clean cobalt (0001) surface, ordered monolayer of the carboxylic acid C12H24O3 (R-COOH → RCOO* + ½ H2, R = 11-hydroxyundecyl), 5.44 molecules per nm², 2 per cell
functional: r2SCAN+rVV10 on rev-vdW-DF2 geometries
remark: not checked against measurements; uncertain by about 0.2 μB
change in the ferromagnetic slab's spin moment on coating: 0.2 μB per molecule